{"compound": "FeB-type titanium monosilicide", "space_group": "Pnma, no. 62", "system": "(110)-oriented surface, 6.3 Å slab", "method": "vdW-DF-cx", "density of states within about 0.2 eV of the Fermi level [states/eV per atom]": 0.784}
{"compound": "CoO8Cl2", "system": "substitutional Br on the Cl site in a sheet, substituted fraction x = 1/6", "method": "MS1", "net spin moment of the cell [μB]": 9, "largest spin moment on one atom [μB]": 2.722}
{"compound": "BaNiGe", "space_group": "Pnma, no. 62", "system": "substitutional In on the Ge site, substituted fraction x = 1/8", "method": "SevenNet-0 (machine-learned potential)", "substitution energy [eV]": 0.8}
{"compound": "In2Ga4PAs5", "space_group": "Cm", "system": "neutral As vacancy (site 5 of 5), 36-atom cell, from the pure elements", "method": "PET-OMat-S (machine-learned potential)", "formation energy [eV]": 2.3}
{"compound": "cubic titanium(IV) sulfide", "system": "substitutional Ca on the Ti site, substituted fraction x = 1/16", "method": "DFT-PBEsol", "calculated gap between filled and empty levels [eV]": 0.000}
{"compound": "BaLaAl2O6", "space_group": "Fm-3m, no. 225", "system": "neutral O-site vacancy, 40-site supercell", "method": "DFT-r2SCAN", "density of states within about 0.4 eV of the Fermi level [states/eV per atom]": 0.498}
{"compound": "Nb2Mo2O11", "space_group": "R-3m, no. 166", "system": "sheet, layer count 1", "method": "r2SCAN+D3(BJ)", "cleavage energy [J/m2]": 0.5}
{"compound": "CsBeBr3", "space_group": "C2/m, no. 12", "system": "substitutional Se on the Br site (5-fold site), substituted fraction x = 1/24", "method": "WC", "net spin moment of the cell [μB]": 1, "largest spin moment on one atom [μB]": 0.352}
{"compound": "Ba2AuS2Br", "space_group": "R-3m, no. 166", "method": "GAM", "electron effective mass [m_e]": 0.60}
{"compound": "Y10In3Te3", "space_group": "P-62m, no. 189", "system": "substitutional S on the Te site, substituted fraction x = 1/6", "method": "DFT-PBEsol", "substitution energy [eV]": -0.3}
{"compound": "Zr5TaAsN5", "space_group": "P1, no. 1", "system": "dopant pair: middle", "method": "DFT-PBEsol", "remark": "doubtful: the reference from which the result counts may be unsound", "interaction energy of the pair (negative for attraction) [eV]": -1.117}
{"compound": "Zr8Sn3SiGe4", "space_group": "Cm", "method": "DFT-r2SCAN", "calculated band gap [eV]": 0.0}
{"compound": "Ti5Co6Cu", "space_group": "Immm, no. 71", "system": "(001)-oriented surface, 12.1 Å slab", "method": "DFT-PBEsol", "surface energy [J/m2]": 2.3}
{"compound": "MgY2Ni9", "space_group": "R3m, no. 160", "method": "SevenNet-0 (machine-learned potential)", "bulk modulus [GPa]": 137}
{"compound": "Sr2PdNi3As4", "space_group": "P-4m2", "system": "neutral As interstitial, 30-atom cell, from the pure elements", "method": "PET-OMat-S (machine-learned potential)", "formation energy [eV]": 2.0}
{"compound": "Ga2Al5N7", "space_group": "C2/m, no. 12", "method": "PET-MAD-S 1.6+D3(BJ) (machine-learned potential)", "bulk modulus [GPa]": 259}
{"compound": "GdPdIn", "space_group": "P-62m, no. 189", "method": "SevenNet-l3i5 (machine-learned potential)", "volume [Å³/atom]": 23}
{"compound": "Y2NBi", "space_group": "P4/nmm, no. 129", "system": "(100)-oriented surface, 4.5 Å slab", "method": "MACE-MPA-0 (machine-learned potential)", "surface energy [J/m2]": 0.8}
{"compound": "Nb4VC5", "system": "(110) film, slab thickness ca. 9 Å, Miller indices {321} referred to the underlying cubic lattice", "method": "TM", "work function [eV]": 3.6}
{"compound": "Pd7In", "space_group": "Fm-3m, no. 225", "system": "substitutional Hg on the In site, substituted fraction x = 1/4", "method": "r2SCAN+SOC", "density of states within about 0.4 eV of the Fermi level [states/eV per atom]": 1.160}
{"compound": "Sc4AsSb3", "space_group": "Cmmm", "method": "DFT (LDA)", "density of states within about 0.4 eV of the Fermi level [states/eV per atom]": 0.213}
{"compound": "TiMoC", "space_group": "R3m", "system": "neutral Ti vacancy (site 1 of 2), 24-atom cell", "method": "TPSS", "density of states within about 0.4 eV of the Fermi level [states/eV per atom]": 0.719}
{"compound": "Fe2CoCuN", "space_group": "P4/mmm, no. 123", "system": "substitutional C on the N site, substituted fraction x = 1/8", "method": "DFT-PBEsol", "lattice constant a [Å]": 3.685, "lattice constant c [Å]": 3.682, "mean distance from the doped site to its 6 nearest neighbours [Å]": 1.847, "change in volume per atom [%]": -0.053}
{"compound": "Sc5In4Ga", "space_group": "P4/mmm, no. 123", "system": "neutral In on the Ga site, 40 atoms per supercell, pure elements as reference", "method": "DFT-PBEsol", "formation energy [eV]": 0.4}